* hexagonal Ti2InN (10-10) (space group P63/mmc, no. 194): r2SCAN r2SCAN molecular adsorption energy of H2 -0.26 eV
* 6H-BaFeO3 (10-11) (space group P63/mmc, no. 194): r2SCAN r2SCAN molecular adsorption energy of H2 -0.08 eV
* tetragonal MgHgZn2Se4 (102) (space group I-42m, no. 121): r2SCAN r2SCAN molecular adsorption energy of H2 -0.12 eV
* orthorhombic YMn2B6 (121) (space group Immm, no. 71): r2SCAN r2SCAN molecular adsorption energy of H2 -0.17 eV
* monoclinic ZnV2O6 (100) (space group C2/m, no. 12): r2SCAN r2SCAN molecular adsorption energy of H2 -0.18 eV
* ZrMnGe (space group Pnma), (101) surface: r2SCAN r2SCAN molecular adsorption energy of H2 -0.37 eV
* LaTa3O9 (space group P21/m), (10-1) surface: r2SCAN r2SCAN molecular adsorption energy of H2 -0.11 eV
* orthorhombic CaIrO3 (010) (space group Pnma, no. 62): r2SCAN r2SCAN molecular adsorption energy of H2 -0.65 eV
* orthorhombic FeCo2B (110) (space group Pnma, no. 62): r2SCAN r2SCAN molecular adsorption energy of H2 -0.30 eV
* orthorhombic Hf3GaN (130) (space group Cmcm, no. 63): r2SCAN r2SCAN molecular adsorption energy of H2 -0.58 eV
* orthorhombic Ca2AgAu2 (011) (space group Immm, no. 71): r2SCAN r2SCAN molecular adsorption energy of H2 -0.07 eV
* tetragonal LiSc4O5 (001) (space group I4/m, no. 87): r2SCAN r2SCAN molecular adsorption energy of H2 -0.08 eV